DFT results

| compound | symmetry | system | functional | remark | result | lab value |
|---|---|---|---|---|---|---|
| InBiS | - | Te substituting for S in a sheet, 1 in 12 | HSE06 hybrid DFT | - | ionization potential 5.19 eV | - |
| B₂La₂N₃Ni₂Y | I4/mmm | (100) slab, 7.3 Å film | r²SCAN+rVV10 | - | surface energy σ 1.85 J/m2 | - |
| In2Al3As5 | Cm | neutral Al-on-As antisite (site 3 of 5), 30-atom cell | BEEF-vdW | doubtful: the moment doesn't fit the electron count, so bands are partly filled on this k-mesh | net spin magnetic moment per cell 0.877 Bohr magnetons; largest single-site spin moment (m_max) 0.071 Bohr magnetons | - |
| HfNbV₂C₄ (hafnium niobium vanadium carbide) | R3m | - | PET-OMAD-S (machine-learned potential) | - | polycrystalline shear modulus in the Voigt-Reuss-Hill approximation 170.6 GPa; Young's modulus E in the Hill approximation 424.0 GPa; c11 501.1 GPa; c12 156.4 GPa; c13 175.6 GPa; c33 452.4 GPa | - |
| RbCsAu4AsP | F222 | - | PBEsol+SOC | - | calculated E_gap 0.97 eV | - |
| S₂Se₂VZr | P2/m | - | PBEsol+DMFT | - | maximum long-time d-shell magnetic moment in the paramagnetic phase 1.043 Bohr magnetons; max. instantaneous d moment 1.961 Bohr magnetons; mass enhancement m*/m 1.843 | - |
| intermetallic CaPtPdIn | F4̄3m | (110) slab, 7.1 Å film | r²SCAN-L | - | work function 3.35 eV | - |
| NiAs-type ScTe | P63/mmc | - | OFR2 | - | density of states N(E) averaged over approximately EF ± 0.4 eV 0.803 states/eV per atom | - |
| WC-type TeZr | - | Na substitutional on Zr, 1 in 18 | HSE06 hybrid DFT | - | substitution energy E_sub 1.64 eV | - |
| intermetallic CaZn₂GaAl | - | (100)-oriented film, about 10 Å thick ({100} on the underlying tetragonal axes), with Sn for the outermost Al | r2SCAN meta-GGA | - | work function 4.02 eV | - |
| CaNi₃O₄ (calcium nickel oxide) | Pm3̄n | neutral vacant Ni site, 32-atom cell | DFT-LDA | - | density of states N(E) averaged over approximately EF ± 0.4 eV 0.621 states/eV per atom; net spin magnetic moment per cell 0.000 Bohr magnetons; largest single-site spin moment (m_max) 0.000 Bohr magnetons | - |
| intermetallic Y₂Co₅Ni₅ | Pmmm | - | optB88-vdW | - | density of states N(E) averaged over approximately EF ± 0.4 eV 1.311 states/eV per atom; spin polarization ratio near the Fermi energy -54.17 %; largest single-site spin moment (m_max) 1.422 Bohr magnetons | - |
| intermetallic Ba₂Pt₄InSn | P3̄m1 | (101̄0) slab, 12.0 Å film | DFT (PBEsol) | - | calculated E_gap 0.00 eV | - |
| ZrTiS4 | - | Hf substituting for Zr in a sheet, 1 in 6 | r2SCAN meta-GGA | - | lattice parameter a 3.560 Å; lattice constant b 6.167 Å; vertical distance between the top and bottom atoms 2.881 Å; average bond length at the dopant site (6 nearest neighbors) 2.524 Å; areal strain based on area per atom -0.249 % | - |
| Re4FeSi3 | I4/mcm | - | r2SCAN meta-GGA | - | density of states N(E) averaged over approximately EF ± 0.4 eV 0.667 states/eV per atom; spin polarization ratio near the Fermi energy -14.39 %; largest single-site spin moment (m_max) 2.528 Bohr magnetons | - |
| intermetallic Mg₅VRh₆ | Cmmm | (010) slab, 6.5 Å film | r2SCAN meta-GGA | - | calculated E_gap 0.00 eV | - |
| intermetallic BaPdSn | P2₁3 | (001) slab, 14.2 Å film | r2SCAN meta-GGA | - | work function 3.34 eV | - |
| intermetallic Ni₇Zn | Fm3̄m | - | PBEsol+DMFT | - | maximum long-time d-shell magnetic moment in the paramagnetic phase 0.263 Bohr magnetons; max. instantaneous d moment 1.019 Bohr magnetons | - |
| intermetallic Y₆RuRh₅ | Cmmm | (010) slab, 7.2 Å film | SOGGA | - | density of states N(E) averaged over approximately EF ± 0.2 eV 0.699 states/eV per atom | - |
| intermetallic Mg₈Bi | I4/mmm | (110) slab, 13.7 Å film | optB86b-vdW | - | calculated E_gap 0.00 eV | - |
| scheelite-type O₄VY | I4₁/a | - | r²SCANh | - | calculated max. energy gap near EF 4.069 eV; calculated ε(lowest unoccupied) − ε(highest occupied) 4.069 eV | O4VY (I41/amd): band gap 3.7 eV (host lattice of activated phosphor) |
| In₄Ga₃AlN₈ (indium gallium aluminum nitride) | Cmm2 | C substitutional on N (next to 3 Ga and 1 In), 1 in 16 | r2SCAN meta-GGA | - | substitution energy E_sub 3.28 eV | - |
| intermetallic Ni₆Ga₈Al | R3̄ | - | DFT (PBEsol) | - | ΔHf -0.48 eV/atom | - |
| O₆PoPtSr | P312 | - | r²SCAN+D3(BJ) | - | average volume per atom 14.8 Å³ per atom | - |